- C3 Hf1 N1 Zr3 (No. 12): GGA-PBE average DOS within approximately ±0.4 eV of the Fermi level 0.202 states/eV per atom, excess enthalpy over a mechanical mixture of I4/mmm HfZr3N4 and I4/mmm HfZr3C4 -46.81 meV atom⁻¹
- Mo1 S1 Te1 (No. 6): r2SCAN+D3(BJ) cell length a 6.049 angstrom, b-axis lattice constant 3.299 angstrom, lattice constant c 13.26 angstrom, β angle of the conventional unit cell 94.93 deg